According to r2SCAN meta-GGA, an O atom (bonded to 1 Ga and 3 Zn; 3.26 Å from the defect) at an O vacancy (charge 0; the missing O was bonded to 1 In, 1 Ga and 2 Zn; nearest metals Ga at 1.7 Å, Zn at 1.9 Å, Zn at 2.0 Å, In at 2.9 Å and Ga at 3.2 Å) in amorphous 4:2:3 indium-gallium-zinc oxide (remark: not checked against measurements; a learned potential made the glass; with the core hole its sign may differ) has an initial-state O 1s binding-energy shift (relative to its element's mean in the defect-free film) of 0.28 eV and an initial-state O 1s binding-energy shift (relative to the same atom without the defect) of -0.19 eV.
According to ωB97X-D3(BJ), gaseous GaH3(NH3)⁻ (doublet, in loosely held pieces, anion of: amminetrihydridogallium) (remark: the ion is at best metastable) has a shortest Ga-H distance of 1.619 Å and a Ga-N distance of 3.686 Å.
At the r²SCAN+rVV10 level, the reaction Ru(EtCp)2 → C14H17Ru* + H* (by C-H scission; Ru(EtCp)2 = bis(ethylcyclopentadienyl)ruthenium) at a full inhibitor layer of pivalic acid (bound by tBuCOOH → C5H9O2* + ½ H2; 3.4 per nm²) on clean Cu(111) surface (1.48 nm² surface unit cell) (remark: not checked against measurements; the inhibitors move aside, over an unknown barrier) shows a reaction energy (from the separated reactants to the adsorbed products) of 1.15 eV.
At the one-shot HSE06 on r²SCAN+rVV10 orbitals and geometries level, a free-standing (110) slab of polar orthorhombic (Pca21) ZrO2 with 8 cation layers (P ∥ c, 1 HCl(ads) per face, 37 Å² cell) (remark: not checked against measurements; sensitive to the arrangement of H) shows a change in ionisation energy from the bare film (from the bulk band edge, mean of both faces) of 1.94 eV.
At the detailed balance with unit sticking on r²SCAN+rVV10//rev-vdW-DF2 level, the CH2CCO adsorbate on Rh(111) (remark: the same calculation in rev-vdW-DF2 missed its lab check on binding energies; the slab's lower magnetic state isn't used) shows a log10 of the desorption rate constant in s⁻¹ (200 °C) of -18.2, a log10 of the desorption rate constant in s⁻¹ (300 °C) of -11.9 and a log10 of the desorption rate constant in s⁻¹ (400 °C) of -7.5.
At the DFT (PBEsol) level, ZrO2 in the polar orthorhombic Pca2_1 structure with Gd replacing 6.25% and Ti replacing 3.12% of the cations, charge-balanced by vacancies on 1.56% of the O sites (cell and ions relaxed to zero stress, single Zr29Gd2TiO63 SQS cell, single-domain state, 1 along the long axis, 3 along P measured from the fluorite phase) (remark: not checked against measurements) shows an elastic constant C44 of 72 GPa, an elastic constant C55 of 69 GPa and an elastic constant C66 of 104 GPa.
At the r²SCAN+rVV10 level, the ligand transfer O* + NbF5 → O-NbF4* + F*, which hands F to a top Mo atom (originally bonded to 6 O) on bare alpha-MoO3(010) (surface unit cell of 1.29 nm²) (remark: the slab may be too thin) shows a zero-point correction to the activation barrier (from the adsorbed state) of 0.01 eV, a zero-point correction to the transition-state energy (relative to the separated reactants) of 0.03 eV, a zero-point correction to the adsorption energy before reaction of 0.03 eV and a zero-point correction to the reaction energy (from the separated reactants to the product) of 0.03 eV.
At the B2GP-PLYP-D3(BJ)//ωB97X-D3(BJ) level, gaseous SiF4(NHMe2) (name: (dimethylamine)tetrafluorosilicon) (remark: not checked against measurements; the ion is at best metastable) shows an anion vertical detachment energy (the anion is in loosely held pieces) of 2.60 eV.
At the HSE06 hybrid DFT level, the Ge_Si–v_C pair in 4H-SiC (P63mc, #186) (4H polytype, charge +1, spin 1/2, on the hexagonal site of Si and the quasi-cubic site of C, about Cs symmetry, nucleus: Ge with 3 C at 1.95 to 2.01 Å, part of the defect, 3.12 Å from the atom with the most spin) (remark: the isotropic part lacks core polarization) shows a principal ⁷³Ge hyperfine value (smallest in size) of -77.1 MHz, a principal ⁷³Ge hyperfine value (middle in size) of -78.4 MHz and a principal ⁷³Ge hyperfine value (largest in size) of -99.5 MHz.
At the r2SCAN meta-GGA level, an O atom (bonded to 2 Ga and 1 Zn; 3.70 Å from the defect) at interstitial H (charge -1; as H on metal; nearest metals Ga at 1.7 Å, Ga at 1.8 Å, Ga at 3.2 Å, Ga at 3.3 Å and Ga at 3.6 Å) in amorphous oxide of Ga and Zn in the atomic ratio 2:1 (remark: such values missed their lab check; a learned potential made the glass; usually not the lowest form at this charge; includes a lasting rearrangement of the glass) shows a quadrupole coupling C_Q of ¹⁷O of 5.07 MHz and a field-gradient asymmetry η of 0.59.
According to r²SCAN-D4//PBE0-D3(BJ), the gas-phase reaction Fe(CO)4(NH3) → Fe(CO)4 + NH3 (remark: this method missed its lab check; a ground state's spin is unsure) has a bond dissociation enthalpy at 298 K of 111.1 kJ/mol.
At the transition-state theory on optB88-vdW//r²SCAN+rVV10 level, bis(2,4-dimethylpentadienyl)ruthenium adsorbed on clean W(110) surface (1.13 nm² surface unit cell) (remark: not checked against measurements; crowded by its periodic images; the adsorbed molecule has a nearly broken bond) shows a Arrhenius activation energy of molecular desorption (250 °C) of 4.46 eV, a log10 of the rate constant of molecular desorption in s⁻¹ (150 °C) of -34.1, a log10 of the rate constant of molecular desorption in s⁻¹ (250 °C) of -23.9, a log10 of the rate constant of molecular desorption in s⁻¹ (350 °C) of -17.1 and a log10 of the rate constant of molecular desorption in s⁻¹ (450 °C) of -12.1.
According to rev-vdW-DF2//r²SCAN+rVV10, the reaction Co* + Cl* + CH4(g) → Co(CH3)* + HCl(g) at the added Co atom (originally bonded to 4 Cl) on CoCl2(10-14) with an extra CoCl2 formula unit (surface unit cell of 1.49 nm²) (remark: not checked against measurements; another spin state is close in energy; its electronic state is in doubt) has a reaction energy of the ligand's uptake of 1.75 eV.
At the ωB97X-D3(BJ) level, gaseous Pd(PF3)2 (name: bis(trifluorophosphine)palladium) shows a zero-point energy of 0.556 eV.
According to DFT (PBEsol), the 8-formula-unit SrTiO3 perovskite supercell with 4 Ca substituted for Sr (one quasi-random cell, (001) film clamped to the lattice of SrRuO3, space group Pm, pseudocubic axes a ≤ b) (remark: not checked against measurements; the perovskite cell's tilts and polarity may come from its cation order; for one orientation of the dopants; the cell is polar, so this may be a frozen ferroelectric's response; omits the quantum motion that keeps real SrTiO3 non-polar; includes local shifts around the defects) has an ionic polarization from formal charges of 31.5 μC/cm².
According to r²SCAN ΔSCF, an In atom (with a share of the trapped electrons; neighbours O at 2.07, 2.13, 2.20 and 2.22 Å; nearest metal Ga at 2.99 Å; 1.97 Å from the defect) at an O vacancy (charge 0; the missing O was bonded to 3 In; nearest metals In at 1.8 Å, In at 2.0 Å, In at 2.0 Å, Ga at 3.2 Å and In at 3.6 Å) in amorphous In-Ga oxide (In:Ga = 1:1) (remark: not checked against measurements; a learned potential made the glass) has a core-level In 3d binding-energy shift (relative to its element's mean in the defect-free film) of 0.19 eV.